First-principles data

r2SCAN+U run on BaCaMn2O6 in P-62c finished: density ρ = 5.33 g cm⁻³, decomposition energy ΔEd (compound minus competing phases) = 54 meV atom⁻¹
r²SCAN run on NpF4 in I422, no. 97 finished: density ρ = 7.51 g cm⁻³, decomposition energy ΔEd (compound minus competing phases) = 18 meV atom⁻¹, cohesive energy (E_coh) = 5.56 eV/atom; vs experiment: NpF4 (monoclinic, ZrF4 type, C2/c): density 6.8 g/cm³
r2SCANh run on Th2SbON in I-4m2, no. 119 finished: calculated minimum vertical gap between the valence and conduction bands = 1.22 eV, density ρ = 9.68 g cm⁻³, decomposition energy ΔEd (compound minus competing phases) = -69 meV atom⁻¹; vs experiment: Th2SbON ((Na0.25Bi0.75)2O2Cl type, I4/mmm): density 9.76 g/cm³ (oxygen saturated, X-ray density)
r²SCAN run on PbTa3S6 in P6_3/mcm, no. 193 finished: density ρ = 7.18 g cm⁻³, decomposition energy ΔEd (compound minus competing phases) = -64 meV atom⁻¹, cohesive energy (E_coh) = 5.63 eV/atom, electronic density of states at the Fermi level N(EF) = 0.26 per eV per atom
r2SCAN+rVV10 run on RbNaCaCl4 in P4_122, no. 91 finished: density ρ = 2.38 g cm⁻³, decomposition energy ΔEd (compound minus competing phases) = 70 meV atom⁻¹, cohesive energy (E_coh) = 3.78 eV/atom
r2SCAN+rVV10 run on HfBeZn in P6_3/mmc, no. 194 finished: density ρ = 9.55 g cm⁻³, cohesive energy (E_coh) = 4.31 eV/atom, electronic density of states at the Fermi level N(EF) = 0.481 per eV per atom
r²SCAN run on SrEuOs4P4 in P4/mmm, no. 123 finished: formation enthalpy = -0.77 eV/atom
HSE06 run on LiZnInP2 in P-4m2, no. 115 finished: calculated minimum vertical gap between the valence and conduction bands = 1.74 eV